First-principles data

According to RPBE on r2SCAN geometries, vacancy-mediated migration of Sc in diniobium nitride (P3̄1m) (Nb-site substitutional–vacancy pair, vacancy also on the Nb site) (remark: not checked against measurements) has a solute-vacancy binding energy (positive if they attract) of -0.03 eV.